Calculated properties

According to r²SCAN, Y2InAl2 [Cmmm, #65] has a field gradient Vzz (Y) of -3.47 ×10²¹ V/m², a field gradient's asymmetry (Y) of 0.11, a field gradient Vzz (In) of -11.4 ×10²¹ V/m², a field gradient's asymmetry (In) of 0.58, a quadrupole coupling size (In) of 213 MHz and a highest NQR line (In) of 34.4 MHz.
At the r²SCAN+rVV10 level, ordered GeSe1.5S0.5 [Cm, #8] (remark: elastically unstable) shows a density of 4.05 g/cm³.
At the r²SCAN level, BaPb2AtF5 [P4/nmm, #129] shows a volume of 20.8 Å³ per atom.
According to r²SCAN, ScRu2In [Fm-3m, #225] has a states at the Fermi level of 1.20 per eV per atom.
At the r²SCAN level, La5NbN6 [C2/m, #12] shows an interband ε2 (3 eV) of 5.5 and an interband ε2 (5 eV) of 9.0.
According to r²SCAN+rVV10, K2CdPo2 [Ibam, #72] has a field gradient Vzz (K) of -0.69 ×10²¹ V/m², a field gradient's asymmetry (K) of 0.82, a quadrupole coupling size (K) of 1.00 MHz, a highest NQR line (K) of 0.554 MHz, a field gradient Vzz (Cd) of 0.56 ×10²¹ V/m² and a field gradient's asymmetry (Cd) of 0.59.
At the r²SCAN level, Mg2RuRhAs2 [Ibam, #72] shows a quadrupole coupling size (As) of 91.6 MHz and a highest NQR line (As) of 45.9 MHz.
At the r²SCAN level, Ta5Mo4Mn [P4/mmm, #123] shows a calculated band gap of 0.00 eV.
According to r²SCAN, Mg2Ni6B [Fm-3m, #225] has a log moment slope with log volume of 0.71 and a hydrostatic bulk modulus of 166 GPa.
At the r²SCAN level, Sr8In [I4/mmm] shows an electrons per atom (filled shells, In 5s) of 1.8, a band centre from the Fermi level (filled shells, In 5s) of -4.80 eV, an electrons per atom (filled shells, In 5p) of 3.7 and a band centre from the Fermi level (filled shells, In 5p) of -0.83 eV.
According to r²SCAN+rVV10, C20H36Sn2 [P-1, #2] has a shear modulus of 5.9 GPa, a Young's modulus of 14.9 GPa, a Poisson ratio of 0.27, a density of 1.70 g/cm³, a hydrostatic bulk modulus of 10.5 GPa and a universal anisotropy index of 1.5.
At the r²SCAN level, GdYS3 [Pnma, #62] shows a distance to the next valence band of its spin of 0.00 eV.